Calculated properties

Al on Zr's site next to Cl on O's site in monoclinic ZrO2 (P21/c) (charge +1, spin 1/2, on the O site with 3 Zr at a mean 2.09 Å, about C1 symmetry, nucleus: Zr with 7 O at 2.01 to 2.41 Å, 2.17 Å from the atom with the most spin) was studied in HSE06 hybrid DFT (remark: this charge is never the stable one; the isotropic part is numerically unsure by about 3 MHz; the isotropic part lacks core polarization), where its zirconium-91 principal hyperfine coupling (smallest in magnitude) equals 10.8 MHz, its zirconium-91 principal hyperfine coupling (intermediate in magnitude) equals 11.8 MHz and its ⁹¹Zr hyperfine interaction tensor eigenvalue of greatest magnitude equals 12.5 MHz.

Within HSE06 hybrid DFT, Zr_In-F_i in bixbyite In2O3 (charge +1, spin 1/2, on the In site with 6 O at a mean 2.19 Å, about C1 symmetry, nucleus: Zr with 6 O at 2.08 to 2.19 Å and 1 F at 2.09 Å, part of the defect, 2.14 Å from the atom with the most spin) (remark: a lower, rearranged state exists; the isotropic part is numerically unsure by about 3 MHz; the isotropic part lacks core polarization) is found to have a zirconium-91 principal hyperfine coupling (smallest in magnitude) of 8.12 MHz, a zirconium-91 principal hyperfine coupling (intermediate in magnitude) of 9.03 MHz and a ⁹¹Zr hyperfine interaction tensor eigenvalue of greatest magnitude of 9.70 MHz.

Hf_Al-Zr_Al in wurtzite AlN (P6_3mc) (charge +1, spin 1/2, about C1 symmetry, nucleus: Zr with 4 N at 2.04 to 2.10 Å, part of the defect and with the most spin) was studied in HSE06 hybrid DFT (remark: hardly checked against measurements for such a metal; much of the isotropic part may be the PAW potential's error; the isotropic part is numerically unsure by about 3 MHz; the orbital term is left out, and may be large; the isotropic part lacks core polarization), where its zirconium-91 principal hyperfine coupling (smallest in magnitude) equals 3.63 MHz, its zirconium-91 principal hyperfine coupling (intermediate in magnitude) equals 20.4 MHz and its ⁹¹Zr hyperfine interaction tensor eigenvalue of greatest magnitude equals -69.1 MHz.